Simulation summary

| Formula | Space group | Functional | Curie Weiss temperature [K] |
|---|---|---|---|
| ZnGaCrO4 | Imma | r2SCAN+U | -59 |
| Sb2(PO4)3 | R-3 | DFT (r2SCAN) | 0.93 |
| K2Cr(CO3)(PO4) | P21/m | r2SCAN+U | -7.2 |
| MgNi4O8 | R-3m | r2SCAN+U | -26 |
| NiPdUO6 | P42nm | r2SCAN+U | -20 |
| Sr3Ti2VO9 | C2/m | r2SCAN+U | -53 |
| FeVO3 | P21/c | r2SCAN+U | -112 |
| Sc2P | Pnma | DFT (r2SCAN) | 59 |